DFT results

HSE06 (relaxed in HSE06) predicts that H_i in low-density a-InGaZnO4 (ρ = 4.75 g/cm³) (simulation cell of 168 atoms, sample ID 1, Fermi level at the conduction band bottom, energies vs. ½H2) (remark: a learned potential made the glass; the activation energy is too high, to judge by measurements) has a lowest formation energy plus long-range migration barrier (charge +1) of 0.56 eV.